r²SCAN+U run on VZnCuO4 (space group R3, no. 146) finished: density ρ = 4.31 g/cm³, energy relative to the most stable decomposition products = 21 meV/atom
r²SCAN+rVV10 run on Th3BiTe2 (space group P4/mmm, no. 123) finished: density ρ = 11.04 g/cm³, energy relative to the most stable decomposition products = 14 meV/atom, crystal binding energy relative to isolated atoms = 5.47 eV atom⁻¹, DOS(E_F) = 0.51 per eV per atom